r²SCAN+rVV10 run on hydroxylated rutile SnO2(110), with 4.7 terminal OH and 4.7 bridging OH per nm², surface Sn atom (bonded to 6 O; 2.0 Å below the surface's top heavy atom; one of 12 alike) finished: length of the shortest tin–oxygen bond = 2.02 Å, maximum bond distance r_max(Sn–O) = 2.09 Å
r²SCAN+rVV10 run on gaseous bis(acetylacetonato)tin (Sn(acac)2), Sn atom (bonded to 4 O), gas phase, single molecule finished: length of the shortest tin–oxygen bond = 2.15 Å, maximum bond distance r_max(Sn–O) = 2.26 Å